Calculated properties

surface reaction CCHCH$_{2}$CHC_ads → CCHCHCHC_ads + H_ads on single-crystal Pt(111) by rev-vdW-DF2 (remark: this method missed its lab check) -> E$_{a}$ from the adsorbed reactant 1.16 eV
PtF$_{6}$* scission to PtF$_{5}$* + F* on Si-terminated PtSi (011) (axis convention b < a < c) precovered by 17.7 Pt nm⁻², 1.58 nm² cell by r2SCAN+rVV10//rev-vdW-DF2 (remark: the same calculation in rev-vdW-DF2 missed its lab check on clean surfaces' barriers) -> E$_{a}$ from the adsorbed reactant 0.91 eV, transition-state energy relative to the gas-phase reactant -3.53 eV, transition-state energy relative to that on the clean surface, both referenced to the gas phase 3.65 eV
surface reaction CH$_{2}$CCHCCH$_{2}$* → CH$_{2}$CCHCCH* + H* over η2-CuAl(001) (Al/Cu termination, b < c < a setting) by r2SCAN+rVV10//rev-vdW-DF2 (remark: the same calculation in rev-vdW-DF2 missed its lab check) -> E$_{a}$ from the adsorbed reactant 1.62 eV
the reaction Ti(CH3)Cl3* → Ti(CH3)Cl2* + Cl* on Al-terminated Al3Ti(110) precovered with 17.1 H per nm², 1.4 nm² cell by rev-vdW-DF2 (remark: this method missed its lab check on clean surfaces' barriers; the search may have missed a lower arrangement of the layer) -> E$_{a}$ from the adsorbed reactant 0.14 eV